{"formula": "clean Ge(100)-p(2×2) buckled-dimer surface after addition of 0.8 O atoms per nm²", "case": "recoil ejection of GeO from the surface, recoil of 5.461 eV along the outward normal given to the entire GeO group with the ligands it shares with neighbours, 2 Ge–Ge and 1 O–Ge surface bonds, Ge 0.07 Å beneath the top atom, cell area 1.28 nm², 0 K, one trajectory", "xc": "r²SCAN molecular dynamics", "spin magnetic moment within the atom-centered spheres of the GeO at 201.34 fs into the trajectory [μ_B]": 0.00}